formula & space group & system & functional & remark & result \\
\hline
HfFeAl5 & P4/mmm & Zn substituting for Fe, 1 in 4 & PBEsol & - & ΔE_sub 1.67 eV \\
tetragonal germanium dioxide & - & Br(O) center, site fraction 1/16 & optB86b-vdW & doubtful: it includes the strain energy of another functional's geometry & ΔE_sub 6.04 eV \\
cubic ordered Hf0.5Zr0.5V2 & F-43m & Hf(V)^{×} center, 24-atom cell, chemical potentials of the pure elements & LDA & doubtful: it includes the strain energy of another functional's geometry & defect formation enthalpy ΔHf 0.15 eV \\
triclinic CsBiH & P-1 & - & PBEsol+D3(BJ) & - & computed electronic band gap 0.00 eV \\
ZnSb2 & P21/c & (001) surface, 8.6 Å film & r2SCAN & - & E_vac − E_CBM 3.76 eV \\
TaW2Mo & Fm-3m & neutral Mo vacancy, 32-atom cell & r2SCAN & - & average outward displacement of the defect's nearest neighbors -0.019 Å; maximum host-atom displacement 0.019 Å \\
2H-tungsten ditelluride & P6_3/mmc & Pb(W) center, site fraction 1/8 & r2SCAN+rVV10 & doubtful: the moment doesn't fit the electron count, so bands are partly filled on this k-mesh & net spin magnetisation per cell 1.5 μ_B; largest single-site spin moment (m_max) 0.396 μ_B \\
trigonal Al3BN2P2 & P3m1 & - & HSE06 & - & density of states N(E) averaged over approximately EF ± 0.4 eV 0.022 states/eV per atom \\
CaMg5As4 & P-3m1 & (11-20) surface, 4.3 Å film & HSE06 & - & E_vac − E_CBM 3.08 eV \\
tetragonal RuIn2 & P4/mmm & V(Ru)^{×} center, 24-atom simulation cell & HSE06 & - & density of states N(E) averaged over approximately EF ± 0.4 eV 0.345 states/eV per atom \\
orthorhombic Cs2NaLiTeSe & I2_12_12_1 & - & BEEF-vdW & - & V/N 36.7 Å³/atom \\
CmAs & Fm-3m & (001) surface, 11.6 Å film & PBEsol & - & work function 3.84 eV \\